DFT results

LaFClI [R3m] | PBEsol+D3 | mean atomic volume: 26.0 Å³ per atom
MgTl2SiSe4 [I-42m] | PBEsol | CBM effective mass: 0.28 mₑ
MnNi5 [P2/m] | r2SCAN | magnetic moment per atom: 1.17 μ_B/atom
Ge3Sb2S6 [R3m] | r2SCAN (remark: doubtful: it includes the strain energy of another functional's geometry) | formation energy: -0.18 eV atom⁻¹